First-principles data

compound, symmetry, case, functional, carbon-13 contact hyperfine coupling [MHz], b(¹³C) (where A∥ = a + 2b) [MHz], atomic spin population (Voronoi partitioning) [electrons]
C, Fd-3m, "Al on C's site next to O on C's site, charge -2, spin 1/2, about C1 symmetry, nucleus: C with 3 C at 1.47 to 1.54 Å and 1 Al at 2.21 Å, 2.92 Å from the atom with the most spin", PBEsol on HSE06 geometries, 42.6, 8.26, 0.072
4H-SiC, -, "complex formed by F in an interstitial position and Cl replacing C, 4H polytype, charge -1, spin 1/2, on the hexagonal site of C, about C1 symmetry, nucleus: C with 4 Si at 1.87 to 1.89 Å, 4.39 Å from the atom with the most spin", DD-PBE0 on HSE06 geometries, 19.7, 1.55, 0.015